At the PET-OMAD-S (machine-learned potential) level, Ag₅Mg₃ (C222, no. 21) shows a bulk modulus of 79 GPa. According to r2SCAN meta-GGA, GeO₈Sn₃ (Immm, no. 71) has a calculated widest gap near the Fermi level of 1.648 eV and a calculated gap between filled and empty levels of 1.648 eV. According to DFT-LDA, the (100) surface of Zr2SiGe (Pmn21) (7.6 Å film) has a work function of 3.81 eV. At the HSE06 hybrid DFT level, SSb₂SeTe (P2/m, no. 10) (remark: doubtful: it includes the strain energy of another functional's geometry) shows an energy of mixing from Sb2Se2Te and Sb2S2Te in the R-3m structure of 0.392 meV/atom. According to DFT (PBE), the (010) surface of ScGaAlN3 (Imm2) (4.4 Å film) has an electron affinity of 2.58 eV. At the DFT (PBEsol) level, LaSe₄Y₃ (Pm3̄m, no. 221) shows a density of states within about 0.4 eV of the Fermi level of 0.506 states/eV per atom. According to DFT (PBEsol), Ge₂NiRu (P4/mmm, no. 123) has a volume of 13.0 Å³ per atom. At the DFT (PBEsol) level, a neutral Ag_Mg center in AgMg (R3̄m, no. 166) (32-atom simulation cell, Mg-rich chemical potentials) shows a formation energy of 0.04 eV. At the rev-vdW-DF2 level, P substituting for Te in PtTe (R-3m) (under +1% of biaxial strain in the (0001) plane, 7.14% P) shows a density of states within about 0.4 eV of the Fermi level of 0.478 states/eV per atom. At the DFT-LDA level, the Cd₂Te₃Zn(112̄0) surface (P3m1, no. 156) (thickness t = 9.2 Å) shows an ionization energy of 5.51 eV. At the DFT (PBEsol) level, the MoN₂Ta(101̄0) surface (P3̄m1, no. 164) (thickness t = 5.0 Å) shows a work function of 4.67 eV. At the r2SCAN meta-GGA level, a two-dimensional crystal of S₂W shows a calculated widest gap near the Fermi level of 1.932 eV and a calculated gap between filled and empty levels of 1.932 eV.